- a 4-layer stack of MoSe2 in AbA BaB AbA BaB stacking, sites lettered from the bottom, anions in capitals: r²SCAN+rVV10 (remark: not checked against measurements) Eb per interface 22.14 meV/Å^2, out-of-plane potential difference (top minus bottom, in vacuum) 0.0 mV, vertical 2D polarization (up is positive) 0.000 pC/m
- 4H-silicon carbide, Mo_i defect, 4H polytype, neutral charge state, defect concentration 1 × 10²⁰ cm⁻³, directionally averaged: HSE06 (partly with r²SCAN force constants) + T-matrix and Boltzmann transport (remark: the same calculation in r2SCAN missed its lab check; from a small supercell, whose images affect the defect strongly) κ_lat(200 K) 239 W m-1 K-1, κ_lat(400 K) 116 W m-1 K-1, κ_lat(600 K) 82.9 W m-1 K-1
- a-InGaZnO4, In atom (with a share of the trapped electrons; neighbours O at 2.14, 2.17, 2.18 and 2.23 Å; nearest metal In at 2.70 Å; 1.75 Å from the defect) at an O vacancy (charge 0; the missing O was bonded to 2 In and 1 Zn; nearest metals In at 1.8 Å, In at 1.8 Å, Zn at 2.9 Å, Zn at 3.4 Å and Ga at 3.6 Å): r2SCAN (remark: not checked against measurements; a learned potential made the glass; with the core hole its sign may differ) In 1s binding energy shift without final-state effects, relative to the In average in the defect-free film -0.30 eV, initial-state In 1s core-level shift (CLS) from the same atom's binding energy in the pristine structure 0.47 eV
- α-alumina, N_O–N_O, charge -1, spin 1/2, about C1 symmetry, nucleus: Al with 2 N at 1.84 to 1.99 Å and 4 O at 1.87 to 2.09 Å, 1.99 Å from the atom with the most spin: HSE06 (remark: the isotropic part lacks core polarization) isotropic hyperfine parameter a for ²⁷Al -31.0 MHz, ²⁷Al dipolar hyperfine coupling b (A∥ = a_iso + 2b) 2.41 MHz
- β-Si3N4(0001) with 6.0 F and 6.0 NH per nm², reaction Si* + F* + SiCl4(g) → SiCl* + SiFCl3(g) at a top Si atom (originally bonded to 3 N and 1 F), 1.50 nm² cell: ωB97M-V//r²SCAN+rVV10 (remark: not checked against measurements) reaction energy of the ligand's uptake 0.08 eV
- single Y atom on freestanding pristine monolayer 1H-MoSe2, relaxed adsorbed position, 81 atoms per periodic cell of the sheet: r²SCAN+rVV10 HOMO energy relative to the vacuum level on the atom's side -3.85 eV, LUMO energy relative to the vacuum level on the atom's side -3.63 eV
- Ru(0001) with adsorbed CH3C(CH3)O: r²SCAN+rVV10//rev-vdW-DF2 (remark: the same calculation in rev-vdW-DF2 missed its lab check) Ead (negative = bound) -1.31 eV, energy of formation from CH4(g), H2O(g) and H2(g) 1.92 eV
- the reaction Co(Me-amd)2(g) + 4/3 AlH(CH3)2(g) → CoAl(s) + 1/3 AlH2(Me-amd)(g) + 5/3 CH3CN(g) + 13/6 C2H4(g) + 5/3 HCN(g) + 25/6 H2(g), Me-amd: N,N'-dimethylacetamidinate: optB88-vdW//rev-vdW-DF2 (remark: this method missed its lab check, putting depositions too far uphill) reaction energy (electronic) 3.22 eV, ΔG at 200 °C with each gas at 1 bar -2.34 eV, ΔG at 300 °C with each gas at 1 bar -3.29 eV, ΔG at 400 °C with each gas at 1 bar -4.24 eV
- a shorted capacitor of wurtzite AlN (0001) between N-ended VN(111) electrodes, 8 cation planes thick, rock-salt VN strained to fit the film, abrupt single-domain model: r²SCAN+rVV10 (remark: the same calculation in HSE06 missed its lab check; the electrode is strained by up to 5.6%; an electrode reconstructed) Φn (P pointing away from the interface) 3.57 eV, EC − EF at the interface that the polarisation points towards 4.10 eV, hole Schottky barrier height with polarization pointing away from the interface 1.37 eV, φBp at the interface where P points from the film into the electrode 0.84 eV
- Hf single atom + V_S(top) in free-standing 1H-MoS2 monolayer, adsorption from the upper side, relaxed: r²SCAN+rVV10 net atomic charge of Hf from Bader analysis 1.37 e, Hirshfeld spin population of Hf, N↑ − N↓ 0.00 μ_B, total magnetisation 0 μ_B, closest Hf–Mo distance 2.69 Å
- interstitial Cl in amorphous In-Ga-Zn-O with an In:Ga:Zn atomic ratio of 1:3:2, site-averaged, EF at the CBM, relative to ½Cl2: HSE06 (relaxed in HSE06) (remark: a learned potential made the glass; not checked against measurements) E^f (q = -1) -0.95 eV
- third transition state in the aqueous cleavage of the Si-O bond of SiF3-OSi(NH2)3 (a cluster model of silicon oxynitride) by water, 3 further explicit waters, in pure water, associative path; at this point: H transfer: B3LYP-D4/C-PCM Si–O(leaving group) distance 1.812 Å, unsigned wavenumber of the imaginary mode 523 cm⁻¹
- the aqueous cleavage of the Ge-S bond of GeH2(OH)-SGeH3 (a cluster model of GeS2) by HCl, 3 further explicit waters, etchant at 1 mol/L, its parts already together, direct path with no adduct: LC-ωPBE-D3(BJ)/SMD//B3LYP-D4 (remark: this method missed its lab check) ΔG of the reactant complex vs. separated reactants (25 °C) 13.1 kJ/mol, Gibbs free energy of the transition state (Ge–Cl formation, Ge–S cleavage and H transfer) relative to the separated reactants at 25 °C 60.3 kJ/mol, ΔG of the product complex vs. separated reactants (25 °C) 21.9 kJ/mol
- TaN in P-6m2, O trapped at a vacancy of N: r²SCAN+rVV10 on rescaled r²SCAN geometries (remark: not checked against measurements) log10 of the vacancy concentration per host atom required to trap 50% of the O at 100 °C -82.8, log10 of the vacancy concentration per host atom required to trap 50% of the O at 400 °C -46.2, log10 of the vacancy concentration per host atom required to trap 50% of the O at 800 °C -29.3
- orthorhombic nickel monosilicide in No. 62, freestanding NW (wire axis ∥ [010], D = 0.6 nm), 8 atoms/cell, cell formula Ni4Si4: r2SCAN (remark: not checked against measurements) E − E_bulk per atom at 0 K 1.073 eV atom⁻¹, excess energy per unit nominal surface area at 0 K 2.18 J/m²
- clean, 2×1-reconstructed (001) face of silicon, band of the Si-H stretch of SiH bonded to C and two Cl (one mode per cell) at the reacting site after the step SiH2Cl2(g) → SiHCl2* + H* (at the two atoms of one dimer (bare Si and bare C)), 2.4 nm² supercell: PBEsol (remark: not checked against measurements; the product may have lower forms) integrated IR absorption intensity per cell, polarised along the surface normal 0.3 km/mol